Calculated properties

compound, case, method, remark, Gibbs free energy at 25 °C of the upper point relative to the lower point (points taken from the ωB97M-V barrier) [kJ mol⁻¹]
Si–N bond cleavage in SiF3-N(SiH3)2 (silicon nitride cluster model) via acid hydrolysis with aqueous H3O⁺, "1 further explicit water, etchant at 1 mol/L, associative path", B3LYP-D4/C-PCM, this method missed its lab check; with so few waters the barrier may be far off; ωB97M-V's Si-N barriers are far below those from measured etch rates, 93.4
aqueous reaction in which H2O2 combined with NH3 oxidizes the silicon–silicon bond of SiHF2-SiH3 (a molecular model of silicon), "3 further explicit waters, etchant at 1 mol/L, its parts already together, multistep oxidation", B3LYP-D4/C-PCM, this method missed its lab check, 20.7
aqueous Si–N bond breaking in Si(NHSiH3)(NH2)2–NH2 (model cluster for silicon nitride) by the HO2⁻ ion without breaking its O–O bond, "3 further explicit waters, etchant at 1 mol/L, associative path", B3LYP-D4/C-PCM, this method missed its lab check; ωB97M-V's Si-N barriers are far below those from measured etch rates, 47.9
"Hf(OH)3-NHHf(OH)3 + HF2⁻ reaction in water (Hf–N cleavage, cluster model of an oxidized Hf nitride surface)", "3 further explicit waters, etchant at 1 mol/L, a path on which the metal first binds the new group", B3LYP-D4/C-PCM, "this method missed its lab check; rough, as its top isn't a saddle; the metal has fewer neighbors than in many solids, so may react far more easily than its film; the metal may hold too few waters; ωB97M-V's barriers on metals are below measured ones; forms with a further bridge, which can be much lower, were left out", 55.3
aqueous-phase reaction of Si(OH)F2-OH with water that breaks the Si–O bond, "3 further explicit waters, in pure water, associative path", B3LYP-D4/C-PCM, this method missed its lab check, 23.9
aqueous cleavage of the Si-O bond of Si(OH)3-OC(O)CH3 (a cluster model of deposited SiO2) by HF with H3O⁺, "3 further explicit waters, etchant at 1 mol/L, its parts already together, associative path", B3LYP-D4/C-PCM, this method missed its lab check, 48.3
rupture of the B–O bond of B(OH)2-OSi(OH)3 (a molecular model of borosilicate glass) by the HF2⁻ anion in water, "no further explicit waters, etchant at 1 mol/L, associative path", B3LYP-D4/C-PCM, this method missed its lab check; with so few waters the barrier may be far off, 49.3
the aqueous oxidation of the Si-Si bond of SiH(SiH3)2-SiH3 (a cluster model of silicon) by HO2⁻, "2 further explicit waters, etchant at 1 mol/L, multistep oxidation", B3LYP-D4/C-PCM, this method missed its lab check, 60.6
"aqueous cleavage of the Ga-O bond of Ga(OH)2(H2O)-OSn(OH)3 (a cluster model of an oxide of In, Ga, Zn or Sn, such as IGZO or ITO) by HF with H3O⁺", "3 further explicit waters, etchant at 1 mol/L, its parts already together, a path on which the metal first binds the new group", B3LYP-D4/C-PCM, "this method missed its lab check; the metal has fewer neighbors than in many solids, so may react far more easily than its film; the metal may hold too few waters; ωB97M-V's barriers on metals are below measured ones; forms with a further bridge, which can be much lower, were left out", 48.4
the aqueous cleavage of the Sc-O bond of Sc(OH)F(H2O)-OSc(OH)2(H2O) (a cluster model of Sc2O3) by acid hydrolysis with H3O⁺, "3 further explicit waters, etchant at 1 mol/L, hydrolysis", B3LYP-D4/C-PCM, "this method missed its lab check; the metal has fewer neighbors than in many solids, so may react far more easily than its film; the metal may hold too few waters; ωB97M-V's barriers on metals are below measured ones; forms with a further bridge, which can be much lower, were left out", 40.2
"aqueous TaO(OH)2-OTaO(OH)2 + H3PO4 reaction (Ta–O cleavage, Ta2O5 cluster model)", "no further explicit waters, etchant at 1 mol/L, a path on which the metal first binds the new group", B3LYP-D4/C-PCM, "this method missed its lab check; the metal has fewer neighbors than in many solids, so may react far more easily than its film; the metal may hold too few waters; ωB97M-V's barriers on metals are below measured ones; forms with a further bridge, which can be much lower, were left out", 64.9
W-O bond breaking by H2O in the water-solvated WO2(OH)-OWO2OH cluster model of WO3, "4 further explicit waters, in pure water, hydrolysis", B3LYP-D4/C-PCM, "this method missed its lab check; the metal has fewer neighbors than in many solids, so may react far more easily than its film; the metal may hold too few waters; ωB97M-V's barriers on metals are below measured ones; forms with a further bridge, which can be much lower, were left out", 44.7
Ge–Si oxidation by ClO⁻(aq) in SiGe modeled as the GeH(OH)2-SiH3 cluster, "3 further explicit waters, etchant at 1 mol/L, multistep oxidation", B3LYP-D4/C-PCM, "this method missed its lab check; only the oxidant's O transfer was searched, and its Cl transfer may be much faster; ωB97M-V's barriers for Ge and SiGe are far above those from measured etch rates", 38.7
the aqueous cleavage of the Si-H bond of Si(SiH3)3-H (a cluster model of silicon) by water, "6 further explicit waters, in pure water, direct path with no adduct", B3LYP-D4/C-PCM, this method missed its lab check, 160.5
Si-N bond breaking in silicon nitride (modeled by the cluster Si(NHSiH3)(NH2)2-NH2) by an aqueous F⁻/NH4⁺ etchant, "3 further explicit waters, etchant at 1 mol/L, its parts already together, associative path", B3LYP-D4/C-PCM, this method missed its lab check; ωB97M-V's Si-N barriers are far below those from measured etch rates, 53.0
the aqueous cleavage of the Sn-O bond of Sn(OH)-OSnOH (a cluster model of SnO) by OH⁻, "3 further explicit waters, etchant at 1 mol/L, hydrolysis", B3LYP-D4/C-PCM, "this method missed its lab check; rough, as its top isn't a saddle; the metal has fewer neighbors than in many solids, so may react far more easily than its film; the metal may hold too few waters; ωB97M-V's barriers on metals are below measured ones; forms with a further bridge, which can be much lower, were left out", 31.8
the aqueous cleavage of the Si-O bond of SiF3-OSiH3 (a cluster model of SiO2) by HF, "2 further explicit waters, etchant at 1 mol/L, associative path", B3LYP-D4/C-PCM, this method missed its lab check, 53.5
aqueous HF plus H3O⁺ etching step breaking the Si-O bond of Si(CH2CH2CF3)(CH3)2-OSiH3 (silylated oxide or low-k film cluster model), "3 further explicit waters, etchant at 1 mol/L, its parts already together, direct path with no adduct", B3LYP-D4/C-PCM, this method missed its lab check, 93.7
"aqueous cleavage of the Ga-O bond of Ga(OH)2(H2O)-OIn(OH)2(H2O) (a cluster model of an oxide of In, Ga, Zn or Sn, such as IGZO or ITO) by HF2⁻", "3 further explicit waters, etchant at 1 mol/L, a path on which the metal first binds the new group", B3LYP-D4/C-PCM, "this method missed its lab check; rough, as its top isn't a saddle; the metal has fewer neighbors than in many solids, so may react far more easily than its film; the metal may hold too few waters; ωB97M-V's barriers on metals are below measured ones; forms with a further bridge, which can be much lower, were left out", 26.1
the aqueous oxidation of the Si-H bond of SiF3-H by H2O2 with HCl, "3 further explicit waters, etchant at 1 mol/L, its parts already together, multistep oxidation", B3LYP-D4/C-PCM, this method missed its lab check, 69.3
Ge–Ge scission by F⁻ in aqueous media (germanium modeled as the Ge(GeH3)(OH)2–GeH3 cluster), "6 further explicit waters, etchant at 1 mol/L, associative path", B3LYP-D4/C-PCM, this method missed its lab check; ωB97M-V's barriers for Ge and SiGe are far above those from measured etch rates, 109.0
the aqueous cleavage of the Si-O bond of Si(GeH3)3-OH (a cluster model of SiGe) by F⁻, "3 further explicit waters, etchant at 1 mol/L, associative path", B3LYP-D4/C-PCM, this method missed its lab check, 93.7
Si-N bond breaking by H2O at the SiF2-NH site of the silicon nitride ring model SiF2NH(SiH2NH)3 in water, "3 further explicit waters, in pure water, associative path", B3LYP-D4/C-PCM, this method missed its lab check; ωB97M-V's Si-N barriers are far below those from measured etch rates, 43.5
"aqueous SiF3-OSi(OH)3 + HF reaction (Si–O cleavage, SiO2 cluster model)", "2 further explicit waters, etchant at 1 mol/L, associative path", B3LYP-D4/C-PCM, this method missed its lab check, 44.9
the aqueous cleavage of the Si-O bond of Si(OH)2-O in the ring Si(OH)2O(SiH2O)3 (a cluster model of SiO2) by HF2⁻ with NH4⁺, "3 further explicit waters, etchant at 1 mol/L, its parts already together, associative path", B3LYP-D4/C-PCM, this method missed its lab check, 54.3
the aqueous cleavage of the Si-C bond of Si(OSiH3)(OH)2-CH3 (a cluster model of a low-k organosilicate) by OH⁻ with N(CH3)4⁺, "3 further explicit waters, etchant at 1 mol/L, its parts already together, associative path", B3LYP-D4/C-PCM, "this method missed its lab check; B3LYP-D4 and ωB97M-V disagree, so the saddle may be misplaced", 162.1
reaction of F⁻(aq) with the low-k SiOCH model cluster Si(CH3)(OH)2-OSiH3 that breaks the Si–O bond, "6 further explicit waters, etchant at 1 mol/L, associative path", B3LYP-D4/C-PCM, this method missed its lab check, 66.9
"Zr(OSiH3)2(OH)-OSiH3 + HF2⁻ reaction in water (Zr–O bond breaking, Zr silicate cluster model)", "3 further explicit waters, etchant at 1 mol/L, a path on which the metal first binds the new group", B3LYP-D4/C-PCM, "this method missed its lab check; another path, with a much lower barrier, may be taken instead; the metal has fewer neighbors than in many solids, so may react far more easily than its film; the metal may hold too few waters; ωB97M-V's barriers on metals are below measured ones; forms with a further bridge, which can be much lower, were left out", 57.6
"the aqueous oxidation of the Si-Si bond of SiHF-Si on an edge of a ten-atom cage cut from silicon and capped with H, as on a (100) face (a cluster model of silicon) by H2O2 with F⁻", "3 further explicit waters, etchant at 1 mol/L, its parts already together, multistep oxidation", B3LYP-D4/C-PCM, "this method missed its lab check; B3LYP-D4 and ωB97M-V disagree, so the saddle may be misplaced", 39.5
"attack by H2O2, with retention of its O–O bond, that ruptures the Ge–O bond of a Ge(SiH3)3-OH cluster representing SiGe in aqueous medium", "3 further explicit waters, etchant at 1 mol/L, direct path with no adduct", B3LYP-D4/C-PCM, this method missed its lab check, 98.7
oxidation of the Ge-H bond of GeH(SiH3)2-H (SiGe cluster model) by peracetic acid(aq) with HF(aq), "3 further explicit waters, etchant at 1 mol/L, its parts already together, one-step oxidation", B3LYP-D4/C-PCM, "this method missed its lab check; B3LYP-D4 and ωB97M-V disagree, so the saddle may be misplaced; ωB97M-V's barriers for Ge and SiGe are far above those from measured etch rates", 87.2
wet chemical oxidation of the Si-Si bond in silicon (cluster model Si(OH)3-SiH2F) by aqueous HO2⁻, "3 further explicit waters, etchant at 1 mol/L, multistep oxidation", B3LYP-D4/C-PCM, this method missed its lab check, 29.3